{"compound": "Hf₃FeN", "space_group": "Cmcm, orthorhombic", "system": "gallium-for-iron substitution, 1 in every 6 substituted", "method": "HSE06", "density of states within about 0.4 eV of the Fermi level [states/eV per atom]": 0.372}